According to CCSD(T)//ωB97X-D3(BJ), the reaction NiBr₂(g) + e⁻ → NiBr⁺(g) + Br⁻(g) + e⁻ (remark: not checked against measurements; a ground state's spin is unsure) has a thermochemical threshold at 0 K of 9.00 eV. According to ωB97M-V//ωB97X-D3(BJ), the gas-phase dissociative electron attachment e⁻ + YCl2(OiPr) → YCl2 + OiPr⁻ (remark: not checked against measurements) has a thermochemical threshold at 0 K of 3.42 eV.